Computed values

Bi2CaF4S2 (space group I4/mmm, no. 139); HSE06 hybrid DFT; high-frequency dielectric constant ε_∞ 7.40; refr. index 2.72; optical anisotropy Δn 0.988; R (below E_g) 0.214; electronic polarisability 24.1 Å³ per formula unit
O3PbZr (space group Imma, no. 74), free holes; r2SCAN + spin-orbit coupling; Seebeck coefficient (1e+18 cm⁻³ doping, 300 K) 532 uV/K; Seebeck coefficient (1e+19 cm⁻³ doping, 300 K) 336 uV/K; Seebeck coefficient (1e+20 cm⁻³ doping, 300 K) 159 uV/K; Seebeck coefficient (1e+21 cm⁻³ doping, 300 K) 61 uV/K
YAgOTe (space group P4/nmm); HSE06 + spin-orbit coupling; undoped conductivity σ divided by scattering time τ at 900 K 4.6e-05 ×10¹⁸ per Ω m s
Ca3Mo2O7 (space group Cc, no. 9); r2SCAN+U; avg. on-site spring constant k of Ca 128 N/m; avg. on-site spring constant k of Mo 437 N/m; avg. on-site spring constant k of O 182 N/m
SeTe2 (space group R3m, no. 160); r2SCAN + spin-orbit coupling (remark: The undoped crystal's own electrons and holes change the coefficient by 10 μV/K or more up to 10¹⁹ per cm³ at 600 K and up to 10²⁰ at 900 K, and the second set's often at heavier doping and lower temperature too. Those values, of which some even have their sign reversed, hang on the gap, and on giving electrons and holes the same relaxation time. r2SCAN usually makes a gap too narrow. HSE06 gives these bands a gap of 0.41 eV); undoped conductivity σ divided by scattering time τ at 300 K 0.0045 ×10¹⁸ per Ω m s; undoped conductivity σ divided by scattering time τ at 600 K 0.34 ×10¹⁸ per Ω m s; undoped conductivity σ divided by scattering time τ at 900 K 2.1 ×10¹⁸ per Ω m s
O10Sr4Ti3 (space group I4/mmm, no. 139); r2SCAN meta-GGA; vibrational contribution to the free energy at 50 K 58 meV per atom; vibrational contribution to the free energy at 100 K 56 meV per atom; vibrational contribution to the free energy at 200 K 45 meV per atom; vibrational contribution to the free energy at 298 K 26 meV per atom; vibrational contribution to the free energy at 600 K -71 meV per atom; vibrational contribution to the free energy at 1000 K -255 meV per atom
pyrite-type SiP2 (space group Pa-3), holes; HSE06 + spin-orbit coupling; Seebeck coefficient (1e+18 cm⁻³ doping, 900 K) 20 uV/K; Seebeck coefficient (1e+19 cm⁻³ doping, 900 K) 20 uV/K; Seebeck coefficient (1e+20 cm⁻³ doping, 900 K) 24 uV/K; Seebeck coefficient (1e+21 cm⁻³ doping, 900 K) 39 uV/K
Ga2MnO8W (space group Cmmm, no. 65), at T = 300 K; r2SCAN+U; a-axis lattice thermal conductivity of a single 100 nm grain 6.5 W/m-K; lattice thermal conductivity along the b axis within a single 100 nm grain 3.8 W/m-K; κ_L along c in a single 100 nm grain 7.2 W/m-K
Hf3C2N (space group P-3m1); PBEsol + spin-orbit coupling; ρ_a(300 K) 8.8 micro-ohm cm; c-axis resistivity at 300 K 14 micro-ohm cm
hexagonal In2S4Zn (space group P-3m1, no. 164); r2SCAN+rVV10; maximum phonon frequency 397 cm⁻¹; mean phonon frequency 193 cm⁻¹; Debye temperature θ_D from the average phonon frequency 370 K; width of the widest forbidden frequency range between phonon bands 0 cm⁻¹; energy of zero-point lattice vibrations 35.9 meV per atom; specific heat at constant volume at 298 K 0.377 kJ/(kg K)
BaAu2SiS4 (space group I222), at 300 K; r2SCAN+rVV10; cutoff frequency for 50% of the phonon heat transport 31 cm⁻¹; cutoff frequency for 90% of the phonon heat transport 73 cm⁻¹
O6Si2Ti (space group C2/c, no. 15); r2SCAN meta-GGA; high-frequency dielectric constant ε_∞ 3.39; phonon contribution to the static permittivity 5.42; refr. index 1.84; optical anisotropy Δn 0.076; R (below E_g) 0.088; electronic polarisability 11.1 Å³ per formula unit